- La2Cu2GeSn (P-6m2): GGA-PBEsol G_VRH 44.45 GPa, Hill Young's modulus E_H 112.2 GPa, elastic constant C11 158.4 GPa, elastic constant C12 58.80 GPa, elastic constant C13 53.01 GPa, elastic constant C33 91.20 GPa
- MoW2Ta3 (Cmm2): HSE DOS near E_F (about ±0.2 eV) 0.628 states/eV per atom